compound & space group & system & functional & remark & result \\
\hline
ordered PbS0.25Se0.5Te0.25 & #160 & -0.5% biaxial strain in the (0001) plane & GFN1-xTB (tight binding) & - & E(ε) − E(0) 0.286 meV per atom; mean in-plane stress σ_∥ (positive = tensile) -0.359 GPa \\
Cs2SnBrI5 & #107 & +1.2% biaxial strain in the (001) plane & PBE+D3 & - & E(ε) − E(0) 0.759 meV per atom; mean in-plane stress σ_∥ (positive = tensile) 0.205 GPa \\
4H-ZnS & P63mc & -0.8% biaxial strain in the (10-10) plane & Stillinger-Weber (force field) & - & E(ε) − E(0) 0.810 meV per atom; mean in-plane stress σ_∥ (positive = tensile) -0.846 GPa \\
Ag3Cu3Sn2 & #6 & +1.5% biaxial strain in the (001) plane & MACE-MPA-0 (machine-learned potential) & - & E(ε) − E(0) 2.517 meV per atom; mean in-plane stress σ_∥ (positive = tensile) 1.561 GPa \\
ordered Ge0.125Si0.875C & #156 & +1.5% shear strain between [1-100] and [0001] & GFN1-xTB (tight binding) & - & E(ε) − E(0) 0.889 meV per atom; shear stress 1.661 GPa \\
BaCa2PAs & #99 & +1.6% biaxial strain in the (100) plane & SevenNet-l3i5 (machine-learned potential) & - & E(ε) − E(0) 2.786 meV per atom; mean in-plane stress σ_∥ (positive = tensile) 0.740 GPa \\
W2MoSi6 & #21 & -0.5% biaxial strain in the (010) plane & PBEsol & - & E(ε) − E(0) 1.150 meV per atom; mean in-plane stress σ_∥ (positive = tensile) -2.691 GPa \\
SnSe2O6 & #205 & -0.75% uniaxial strain along [001] & PBEsol & - & E(ε) − E(0) 0.085 meV per atom; uniaxial stress (tension positive) -0.182 GPa \\
ordered TiSi0.5Ge0.5O4 & #71 & +1.5% biaxial strain in the (001) plane, other dimensions held & rigid-ion Morse (force field) & - & E(ε) − E(0) 9.007 meV per atom; mean in-plane stress σ_∥ (positive = tensile) 9.613 GPa \\
ordered Ge1.5Si1.5N4 & #5 & -4.5% uniaxial strain along [001] & PBEsol & - & E(ε) − E(0) 13.14 meV per atom; uniaxial stress (tension positive) -8.543 GPa \\
Ba2In2O5 & #46 & -2.25% uniaxial strain along [100] & PET-MAD-S 1.6 (machine-learned potential) & - & E(ε) − E(0) 2.509 meV per atom; uniaxial stress (tension positive) -2.046 GPa \\
ordered Si0.5Ge0.5 & #186 & -1.5% biaxial strain in the (11-20) plane & SCAN & - & E(ε) − E(0) 5.854 meV per atom; mean in-plane stress σ_∥ (positive = tensile) -3.154 GPa \\
ordered Sn0.5Ge0.5 & #51 & +0.75% shear strain between [100] and [010] & GFN1-xTB (tight binding) & - & E(ε) − E(0) 0.104 meV per atom; shear stress 0.145 GPa \\
alpha-B & R-3m & +1.5% uniaxial strain along [1-100] & PBEsol & - & E(ε) − E(0) 1.790 meV per atom; uniaxial stress (tension positive) 6.458 GPa \\
Si2GeO6 & C222 & -1.6% biaxial strain in the (001) plane & PBEsol & - & E(ε) − E(0) 2.892 meV per atom; mean in-plane stress σ_∥ (positive = tensile) -1.835 GPa \\
ZrTi2SnS8 & - & 2D form, +1% biaxial strain in its plane & GFN1-xTB (tight binding) & - & E(ε) − E(0) 1.475 meV per atom; mean normal membrane stress (tension positive) 0.640 N/m \\
Ti2CGe MAX phase & #194 & +1% uniaxial strain along [0001] & SevenNet-l3i5 (machine-learned potential) & - & E(ε) − E(0) 0.661 meV per atom; uniaxial stress (tension positive) 1.567 GPa \\
NiAgCu2 & #119 & -1.2% uniaxial strain along [110] & EAM (force field) & - & E(ε) − E(0) 0.415 meV per atom; uniaxial stress (tension positive) -0.887 GPa \\
cubic Na2S & - & -0.5% biaxial strain in the (001) plane & PET-OMat-S+D3(BJ) (machine-learned potential) & - & E(ε) − E(0) 0.218 meV per atom; mean in-plane stress σ_∥ (positive = tensile) -0.307 GPa \\
TiSiO4 & C2 & +3% uniaxial strain along [001] & r2SCAN & - & E(ε) − E(0) 2.401 meV per atom; uniaxial stress (tension positive) 0.992 GPa \\
MgCdPI & #156 & +0.5% biaxial strain in the (0001) plane & r2SCAN+D3(BJ) & - & E(ε) − E(0) 0.487 meV per atom; mean in-plane stress σ_∥ (positive = tensile) 0.521 GPa \\
HfGe3O8 & #65 & -3.6% biaxial strain in the (001) plane & PBEsol & - & E(ε) − E(0) 33.69 meV per atom; mean in-plane stress σ_∥ (positive = tensile) -15.07 GPa \\
ZnSiN2 & #156 & +2.4% biaxial strain in the (0001) plane & PBEsol & - & E(ε) − E(0) 14.24 meV per atom; mean in-plane stress σ_∥ (positive = tensile) 8.908 GPa \\
In2AlAs3 & #9 & +1% biaxial strain in the (010) plane & PBEsol & - & E(ε) − E(0) 1.918 meV per atom; mean in-plane stress σ_∥ (positive = tensile) 1.177 GPa \\
Hf4ZrW3C8 & #8 & -1.2% biaxial strain in the (001) plane & SevenNet-0 (machine-learned potential) & - & E(ε) − E(0) 3.325 meV per atom; mean in-plane stress σ_∥ (positive = tensile) -3.828 GPa \\
ordered W0.5Mo0.5SSe & #156 & -1.2% biaxial strain in the (0001) plane & GFN1-xTB (tight binding) & doubtful: it relaxed to a cell whose proportions differ from the given one's by over 8% & E(ε) − E(0) 3.116 meV per atom; mean in-plane stress σ_∥ (positive = tensile) -2.374 GPa \\
GeBi2Te4 & - & sheet, +2% biaxial strain in its plane & MACE-MPA-0 (machine-learned potential) & - & E(ε) − E(0) 5.053 meV per atom; mean normal membrane stress (tension positive) 1.665 N/m \\
Al4HfZrC5 & #160 & +0.8% biaxial strain in the (0001) plane & MACE-MPA-0 (machine-learned potential) & - & E(ε) − E(0) 2.062 meV per atom; mean in-plane stress σ_∥ (positive = tensile) 3.311 GPa \\
In4Al2P3Sb3 & P3m1 & +0.75% uniaxial strain along [0001] & PBEsol & - & E(ε) − E(0) 0.439 meV per atom; uniaxial stress (tension positive) 0.684 GPa \\
ordered InGa0.5Al0.5O3 & #187 & +1% biaxial strain in the (0001) plane, other dimensions held & PBEsol & - & E(ε) − E(0) 2.821 meV per atom; mean in-plane stress σ_∥ (positive = tensile) 4.205 GPa \\
ordered Sn0.25Ge0.25Si0.5O2 & #44 & +2% biaxial strain in the (010) plane, other dimensions held & rigid-ion Morse (force field) & - & E(ε) − E(0) 15.94 meV per atom; mean in-plane stress σ_∥ (positive = tensile) 12.65 GPa \\
SrBeTiPb2 & #129 & -1.5% biaxial strain in the (001) plane & PET-OMat-S (machine-learned potential) & - & E(ε) − E(0) 3.319 meV per atom; mean in-plane stress σ_∥ (positive = tensile) -1.447 GPa \\